Calculated properties

We ran r²SCAN on a free-standing 0.47 nm diameter [10-10] nanowire of Ni2Al3 [P-3m1] (9 atoms per repeat, as Al5Ni4) and found that its share of the bulk's bonds lost in the ideal cut (bonds of up to 2.91 Å) is 47 % and its share of undercoordinated atoms in the ideal cut is 100 %.

When an isolated [111] nanowire with a diameter of 0.57 nm, made of OsAl [#221] (10 atoms per unit cell, composition Al₅Os₅) is calculated with r²SCAN, the share of the bulk's bonds lost in the ideal cut (bonds of up to 3.12 Å) is 46 % and the share of undercoordinated atoms in the ideal cut is 100 %.

When an isolated [100] nanowire with a diameter of 0.46 nm, made of W₂N [#141] (6 atoms per unit cell, composition W₄N₂) is calculated with r²SCAN, the share of the bulk's bonds lost in the ideal cut (bonds of up to 2.53 Å) is 33 % and the share of undercoordinated atoms in the ideal cut is 67 %.

We ran r²SCAN on a free-standing 0.56 nm diameter [2-1-10] nanowire of Cu2Al3 [P-3m1] (7 atoms per repeat, as Al4Cu3) and found that its share of the bulk's bonds lost in the ideal cut (bonds of up to 3 Å) is 39 % and its share of undercoordinated atoms in the ideal cut is 100 %.

We ran r²SCAN on an isolated [2-1-10] nanowire with a diameter of 0.64 nm, made of Re [#194] (6 atoms/cell) and found that its share of the bulk's bonds lost in the ideal cut (bonds of up to 3.29 Å) is 39 % and its share of undercoordinated atoms in the ideal cut is 100 %.

We ran r²SCAN on an isolated [110] nanowire with a diameter of 0.44 nm, made of Os₂Al₃ [#139] (5 atoms per unit cell, composition Al₃Os₂) and found that its share of the bulk's bonds lost in the ideal cut (bonds of up to 3.2 Å) is 60 % and its share of undercoordinated atoms in the ideal cut is 100 %.